DFT results

Formula & Space group & System & Functional & Result & expt. \\
\hline
SmPtSb & P63mc & - & PBEsol & energy to lift an f electron into the empty bands, in the Hubbard-I limit 5.9 eV & - \\
CrWCl4F2 & P4/m & - & r2SCAN+U & density 4.04 g/cm³; energy above competing phases 183 meV/atom & - \\
RbLuF4 & R-3m & - & r2SCAN & net magnetic moment 0.00 μB per atom & - \\
Ra2CuTeO6 & I4/mmm & - & r2SCAN & computed band gap 0.90 eV & - \\
Mn5Cl8 & P-3m1 & - & r2SCAN+U+rVV10 & largest atomic moment 4.49 μB; magnetisation 0.20 T & - \\
scheelite-type barium molybdate & I41/a & - & HSE06, on the structure from r2SCAN+U & electronic permittivity in HSE06 3.25 & - \\
germanium dioxide (GeO2) & I213 & - & HSE06 & computed least direct gap 5.67 eV & GeO2 (rutile, P42/mnm): band gap 4.68 eV \\
LiNiVF6 & P42nm & element: Li & r2SCAN+U & energy above rivals once emptied of Li 31 meV per atom & - \\
BiAu2InO4 & C2/c & - & r2SCAN+rVV10 & formation energy -0.97 eV per atom & - \\
KHgAs & P63/mmc & - & r2SCAN & shear modulus 18 GPa; Young's modulus 45 GPa & - \\
calcium telluride (CaTe) & Cmcm & - & PBE & net magnetic moment 0.00 μB per atom & - \\
IrZn2In & Fm-3m & - & r2SCAN & density 11.80 g/cm³; energy above competing phases 278 meV/atom; cohesive energy 3.11 eV/atom; states at Fermi level 0.34 per eV per atom & - \\